Simulation summary

| compound | symmetry | method | N(E_F) [per eV per atom] |
|---|---|---|---|
| potassium americium sulfide (KAmS2) | R-3m, No. 166 | r²SCAN+rVV10 | 0.58 |
| ScMgZrTi intermetallic | P4mm, No. 99 | r2SCAN | 0.76 |
| Dy6Ni2Ga | Immm | r2SCAN | 0.82 |
| HfNb3Ga2C2 | P3m1 | r2SCAN | 0.35 |
| Fe6GaAl5 intermetallic | Cmmm, No. 65 | r2SCAN | 0.22 |
| CaLaZn2Ga2 intermetallic | P-3m1, No. 164 | r2SCAN | 0.45 |
| Fe3Pd4Au intermetallic | Pmma, No. 51 | r2SCAN | 0.53 |
| yttrium copper germanide (Y3CuGe3) | C2/m, No. 12 | r2SCAN | 0.34 |
| BaPd2In5 intermetallic | Immm, No. 71 | r2SCAN | 0.29 |
| Co4CuGa11 intermetallic | P2/m, No. 10 | r2SCAN | 0.29 |
| Cr2Fe5 intermetallic | I4/mmm, No. 139 | r2SCAN | 0.58 |
| WNi6Au | P4/mmm | r2SCAN | 0.38 |
| Ti2NbGe | P4/mmm | r2SCAN | 0.77 |
| LaRh2GeSb | P4/nmm, No. 129 | r2SCAN | 0.55 |
| NiAu8Zn2 intermetallic | C2/m, No. 12 | r2SCAN | 0.37 |
| Sc3Ga3Al2 | Cmcm | r2SCAN | 0.62 |